Computed values

Mn adatom at a close-packed Au(100) step was studied in DFT (PBEsol) (remark: the same calculation in r2SCAN+rVV10 missed its lab check on metal adatoms), where its Ead at the lower side of the step edge (isolated-atom reference, negative = stable) equals -3.948 eV.